{"formula": "monoclinic In4GaN5", "sg": "P2_1", "xc": "r²SCAN", "formation energy [eV/atom]": -0.19}
{"formula": "In0.1875Ga0.8125Sb/In0.25Al0.75As on In0.725Ga0.275As(110)", "xc": "HSE06+SOC", "electron barrier from the first layer into the second [eV]": -0.0854, "hole barrier from the first layer into the second [eV]": 1.14, "calculated first layer's gap [eV]": 0.361, "calculated second layer's gap [eV]": 1.42}
{"formula": "MoN/Ge(100)", "xc": "r²SCAN with HSE06 band edges", "remark": "this method failed a lab check: a barrier's change between two nitrides or other such compounds on Si or Ge", "electron barrier [eV]": 0.712, "hole barrier [eV]": -0.0597}
{"formula": "hexagonal BeO(11-20) on rhombohedral GeTe(11-20)", "xc": "r²SCAN+rVV10", "work of separation [J/m²]": 0.258, "shortest distance across [Å]": 3.21, "interface dipole [eV]": 0.00779}
{"formula": "Ir(001)–KBr(110) interface", "xc": "r²SCAN+rVV10", "remark": "this method failed a lab check: a work of adhesion's change between two substrates", "work of separation [J/m²]": 0.740, "work of adhesion (at most twice the metal's surface energy) [J/m²]": 0.739, "contact angle [degrees]": 142}
{"formula": "P213 RuSi(100) on P213 OsSi(100)", "xc": "r²SCAN+rVV10 with HSE06 band edges", "valence offset (film less substrate) [eV]": -0.189, "conduction offset (film less substrate) [eV]": -0.287}
{"formula": "rhombohedral Al2O3(01-12) on orthorhombic Ge2ON2(010)", "xc": "r²SCAN+rVV10", "work of separation [J/m²]": 2.09, "shortest distance across [Å]": 1.85, "interface dipole [eV]": -0.736}
{"formula": "Fm-3m LiF(100) on P212121 BeO2H2(001)", "xc": "r²SCAN+rVV10", "work of separation [J/m²]": 0.352, "shortest distance across [Å]": 1.64, "interface dipole [eV]": -1.01}
{"formula": "P63/mmc Co(0001) on P63/mmc BN(0001)", "xc": "r²SCAN+rVV10", "remark": "this method failed a lab check: work of separation", "work of separation [J/m²]": 1.13}
{"formula": "hexagonal BN(0001) on cubic BP(111)B", "xc": "r²SCAN+rVV10", "work of separation [J/m²]": 0.368, "shortest distance across [Å]": 2.88, "interface dipole [eV]": -0.500}
{"formula": "hexagonal Mg(10-11) on rhombohedral Ga7Te10(01-12)", "xc": "r²SCAN+rVV10", "remark": "this method failed a lab check: work of separation", "work of separation [J/m²]": 1.11}
{"formula": "cubic ZrRu(110) on cubic ZnS(110)", "xc": "r²SCAN+rVV10", "remark": "this method failed a lab check: work of separation", "work of separation [J/m²]": 2.13}
{"formula": "Fm-3m PbS(100) on P21/c NdSe2(100)", "xc": "r²SCAN+rVV10", "work of separation [J/m²]": 0.863, "shortest distance across [Å]": 2.82, "interface dipole [eV]": -1.19}
{"formula": "a-SiO2 with a Pt3Ir metal gate", "xc": "r²SCAN with HSE06 band edges", "remark": "a learned potential made the glass; doubtful", "hole barrier [eV]": 4.09}
{"formula": "cubic Pt(111) on hexagonal Ti3Al(0001), fit 2", "xc": "r²SCAN+rVV10", "work of separation [J/m²]": 5.94, "shortest distance across [Å]": 2.40, "contact potential [eV]": 1.52}
{"formula": "Ga0.6875In0.3125As/In0.4375Al0.5625As0.125P0.875 heterostructure on a (001) In0.125Ga0.875As substrate", "xc": "HSE06+SOC", "electron barrier from the first layer into the second [eV]": 0.458, "hole barrier from the first layer into the second [eV]": 0.744, "calculated first layer's gap [eV]": 0.848, "calculated second layer's gap [eV]": 2.05}
{"formula": "I4/mmm TiH2(101) on Pna21 MgGeN2(100)", "xc": "r²SCAN+rVV10", "remark": "this method failed a lab check: work of separation", "work of separation [J/m²]": 2.37}
{"formula": "Cmcm Y3Ge4(001) on I4mm BaSrTi2O6(100) [perovskite (110)]", "xc": "r²SCAN+rVV10", "remark": "this method failed a lab check: work of separation", "work of separation [J/m²]": 1.93}
{"formula": "hexagonal ZnO(11-20) on orthorhombic CaTiO3(010)", "xc": "r²SCAN+rVV10", "work of separation [J/m²]": 2.27, "shortest distance across [Å]": 1.94, "interface dipole [eV]": -0.0314}
{"formula": "trigonal BaSb2O6(10-11)/tetragonal ZrO2(001)", "xc": "r²SCAN+rVV10 with HSE06 band edges", "valence offset (film less substrate) [eV]": -0.321, "conduction offset (film less substrate) [eV]": -1.15}
{"formula": "YTi2Rh2", "sg": "I4/mmm", "xc": "GGA-PBEsol", "bulk modulus [GPa]": 145}
{"formula": "cubic KCl(100) on cubic GaAs(110)", "xc": "r²SCAN+rVV10", "work of separation [J/m²]": 0.213, "shortest distance across [Å]": 2.43, "interface dipole [eV]": -0.991}
{"formula": "monoclinic GeSi2O6", "sg": "C2", "xc": "r²SCAN", "shear modulus [GPa]": 38, "Young's modulus [GPa]": 88}
{"formula": "cubic Pt(100)/cubic BeTe(100) interface, fit 2", "xc": "r²SCAN+rVV10 with HSE06 band edges", "remark": "this method failed a lab check: a barrier's change between two metals on one substrate", "electron barrier [eV]": 2.23, "hole barrier [eV]": 0.153}